DFT results

* Y2S3 (space group P21/m), on the lattice of Bi2S3: SOGGA Debye characteristic temperature from elastic data 257.7 K